| Formula | Space group | Case | Method | Remark | Result | experiment |
|---|---|---|---|---|---|---|
| MgTiIrRh | F-43m | - | HSE06 | - | lowest optical phonon at the zone centre (negative if imaginary) 193.3 cm⁻¹ | - |
| cubic CdH6IrNa | F-43m, No. 216 | - | PBEsol | - | lowest optical phonon at the zone centre (negative if imaginary) 70.09 cm⁻¹; mean electronic relative permittivity 5.176; long-wavelength refractive index (mean over directions) 2.275; birefringence (extraordinary less ordinary index) 0.000 | - |
| wurtzite AlP | P63mc | at 3 GPa | PBEsol | - | lowest optical phonon at the zone centre (negative if imaginary) 92.59 cm⁻¹; mean lattice thermal conductivity at 300 K 73.08 W/(m K); lattice thermal conductivity across the c axis at 300 K 72.62 W/(m K); lattice thermal conductivity along the c axis at 300 K 74.02 W/(m K); mean lattice thermal conductivity at 300 K with a single isotope of each element 73.08 W/(m K) | AlP (sphalerite, F-43m) at ambient pressure: thermal conductivity 92 W/(m K) (300 K); AlP (zincblende, F-43m) at ambient pressure: thermal conductivity 0.9 W/(cm K) |
| stannite Ag2S4SnZn | - | (001) in-plane biaxial strain of +1.5%, no out-of-plane cell relaxation | HSE06 | - | lowest optical phonon at the zone centre (negative if imaginary) 50.60 cm⁻¹ | - |
| CdTlAs3O6 | R3 | - | SevenNet-0 (machine-learned potential) | - | lowest optical phonon at the zone centre (negative if imaginary) 32.27 cm⁻¹ | - |
| hexagonal Ba3La | P-6m2, No. 187 | lattice fixed to that of Ba3Sr | HISS | - | lowest optical phonon at the zone centre (negative if imaginary) 18.11 cm⁻¹ | - |
| tetragonal AsRbSr | P4/nmm, No. 129 | - | PBEsol | - | lowest optical phonon at the zone centre (negative if imaginary) 27.08 cm⁻¹ | - |
| tetragonal Cd2GeSe4 | I-4, No. 82 | - | WC | - | lowest optical phonon at the zone centre (negative if imaginary) 51.48 cm⁻¹ | - |
| tetragonal AsGa4NP2 | I-42m, No. 121 | +3.6% shear, axes [110] and [001] | GFN1-xTB (tight binding) | - | lowest optical phonon at the zone centre (negative if imaginary) 86.34 cm⁻¹ | - |
| monoclinic O5Ta2 | C2/m, No. 12 | under biaxial strain of -1% in the (100) plane | r²SCAN | - | lowest optical phonon at the zone centre (negative if imaginary) 85.34 cm⁻¹; mean electronic relative permittivity 3.562; long-wavelength refractive index (mean over directions) 1.887 | unstrained O5Ta2 (phase not stated): electronic permittivity 4.84 (refractive index squared), refractive index 2.28 (at 400 nm) |
| rhombohedral CrHf2Mn3 | R-3m, No. 166 | uniaxial strain ∥ [1-100]: +0.75% | PBEsol | - | lowest optical phonon at the zone centre (negative if imaginary) 144.8 cm⁻¹ | - |
| orthorhombic Ba3MgO4 | Pmmm, No. 47 | - | MACE-MPA-0 (machine-learned potential) | - | lowest optical phonon at the zone centre (negative if imaginary) -255.6 cm⁻¹ | - |
| orthorhombic LaMoN3 | Ama2, No. 40 | - | PBEsol | - | lowest optical phonon at the zone centre (negative if imaginary) 69.53 cm⁻¹ | - |
| trigonal Hf2S2Se4Ti | P3m1, No. 156 | under biaxial strain of -1.5% in the (0001) plane | r2SCAN+D3(BJ) | - | lowest optical phonon at the zone centre (negative if imaginary) 19.60 cm⁻¹ | - |
| rhombohedral Cr2Ge2STe3 | R3m, No. 160 | - | SevenNet-0 (machine-learned potential) | doubtful: it relaxed to a cell whose proportions differ from the given one's by over 8% | lowest optical phonon at the zone centre (negative if imaginary) 38.28 cm⁻¹ | - |
| tetragonal MnSnZn | P4/nmm, No. 129 | lattice fixed to that of MnZnGe | HSE06 | - | lowest optical phonon at the zone centre (negative if imaginary) 81.91 cm⁻¹ | - |